compound, system, functional, remark, result
a-HfO2 (6.7 OH/nm²), "reaction O-H* + HfCl4 → O-HfCl3* + HCl at a full inhibitor layer of 1,2-ethanedithiol (bound by ethanedithiol + OH* → C2H5S2* + H2O; 3.3 per nm²), less one molecule per cell,, 1.19 nm² cell, gas at 10 Pa", transition-state theory on rev-vdW-DF2//r2SCAN+rVV10, not checked against measurements; an unconfirmed saddle; one patch of a glass that a learned potential made; with estimated vibrations, "log10 of the net rate per site in s⁻¹, ignoring competing reactions (150 °C) 2.2; log10 of the net rate per site in s⁻¹, ignoring competing reactions (250 °C) 1.7; log10 of the net rate per site in s⁻¹, ignoring competing reactions (350 °C) 1.3"
clean (110) facet of W, "reaction HfCp(OMe)3 → Hf(C5H5)(OMe)2* + OMe* (HfCp(OMe)3 = (cyclopentadienyl)trimethoxohafnium) at a full inhibitor layer of butanethiol (bound by BuSH → C4H9S* + ½ H2; 6.1 per nm²), 1.48 nm² cell, gas at 10 Pa", transition-state theory on r2SCAN+rVV10, "not checked against measurements; from a constrained structure, not a true saddle; the final products' energy is unknown; the inhibitors move aside, over an unknown barrier; with estimated vibrations", "log10 of the net rate per site in s⁻¹, ignoring competing reactions (150 °C) -94.0; log10 of the net rate per site in s⁻¹, ignoring competing reactions (250 °C) -77.3; log10 of the net rate per site in s⁻¹, ignoring competing reactions (350 °C) -65.8"
"amorphous Si3N4, surface groups: 4.3 NH2/nm² + 4.3 NH/nm²", "reaction N-H* + Hf(NMe2)4 → N-Hf(NMe2)3* + HNMe2 (Hf(NMe2)4 = tetrakis(dimethylamido)hafnium) at a full inhibitor layer of (3-aminopropyl)triethoxysilane (bound by APTES → SiC9H22NO3* + H*; 1.7 per nm²), 1.16 nm² cell, gas at 10 Pa", transition-state theory on ωB97M-V//r2SCAN+rVV10, not checked against measurements; an unconfirmed saddle; its edge-sharing tetrahedra may be unusually reactive; one patch of a glass that a learned potential made; the reference layer relaxed to a lower form; the separated products may be too high; the slab has a lower form; with estimated vibrations, "log10 of the net rate per site in s⁻¹, ignoring competing reactions (150 °C) -6.1; log10 of the net rate per site in s⁻¹, ignoring competing reactions (250 °C) -6.4; log10 of the net rate per site in s⁻¹, ignoring competing reactions (350 °C) -6.6"
methylated amorphous SiO2 with 2.8 Si-CH3/nm² and 1.4 OH/nm² (model of SiOCH), "reaction O-H* + Ni(dmap)2 → O-Ni(dmap)* + Hdmap (Ni(dmap)2 = bis(1-dimethylamino-2-propoxo)nickel), 1.45 nm² cell, gas at 10 Pa", transition-state theory on optB88-vdW//r2SCAN+rVV10, r2SCAN+rVV10 missed its lab check on sticking probabilities; a lower path may exist; a spin crossing wasn't calculated; its electronic state is in doubt; one patch of a glass that a learned potential made; the slab may have a lower form, "log10 of the net rate per site in s⁻¹, ignoring competing reactions (150 °C) -1.0; log10 of the net rate per site in s⁻¹, ignoring competing reactions (250 °C) 2.6; log10 of the net rate per site in s⁻¹, ignoring competing reactions (350 °C) 3.2; log10 of the net rate per site in s⁻¹, ignoring competing reactions (450 °C) 3.4"
clean (111) facet of Cu, "reaction SiH3(NSi2H6) → SiH3* + NSi2H6* at a full inhibitor layer of aniline (bound by aniline → C6H6N* + ½ H2; 5.4 per nm²), 1.48 nm² cell, gas at 10 Pa", transition-state theory on r2SCAN+rVV10, "not checked against measurements; from a constrained structure, not a true saddle; the final products' energy is unknown; the top may be a constrained point on the way into the layer; with estimated vibrations", "log10 of the net rate per site in s⁻¹, ignoring competing reactions (150 °C) -53.4; log10 of the net rate per site in s⁻¹, ignoring competing reactions (250 °C) -43.2; log10 of the net rate per site in s⁻¹, ignoring competing reactions (350 °C) -36.3"
bare TiN(100), "reaction Y(MeCp)3 → Y(MeCp)2* + MeCp* (Y(MeCp)3 = tris(methylcyclopentadienyl)yttrium) at a full inhibitor layer of butanethiol (bound by BuSH → C4H9S* + ½ H2; 5.6 per nm²), less one molecule per cell,, 1.78 nm² cell, gas at 10 Pa", transition-state theory on optB88-vdW//r2SCAN+rVV10, "not checked against measurements; a surface atom is drawn up, over an unknown barrier; from a constrained structure, not a true saddle; its electronic state is in doubt; the final products' energy is unknown; the reference layer relaxed to a lower form; with estimated vibrations", "log10 of the net rate per site in s⁻¹, ignoring competing reactions (150 °C) -84.0; log10 of the net rate per site in s⁻¹, ignoring competing reactions (250 °C) -68.4; log10 of the net rate per site in s⁻¹, ignoring competing reactions (350 °C) -57.8"
clean (0001) facet of Ru, "reaction [C4H9S]* + AlEt3 → Et* + [C4H9S]AlEt2 (AlEt3 = triethylaluminium) at a full inhibitor layer of butanethiol (bound by BuSH → C4H9S* + ½ H2; 5.7 per nm²), less one molecule per cell,, 1.57 nm² cell, gas at 10 Pa", transition-state theory on rev-vdW-DF2//r2SCAN+rVV10, not checked against measurements; no saddle was found; the products lie above the transition state; with estimated vibrations, "log10 of the net rate per site in s⁻¹, ignoring competing reactions (150 °C) -10.9; log10 of the net rate per site in s⁻¹, ignoring competing reactions (250 °C) -9.2; log10 of the net rate per site in s⁻¹, ignoring competing reactions (350 °C) -8.1"